Simulation summary

Within DFT-r2SCAN, the trigonal RbGeSbBr6 (11-20) surface (#149) (7.2 Å thick layer) is found to have an ionization potential of 6.34 eV.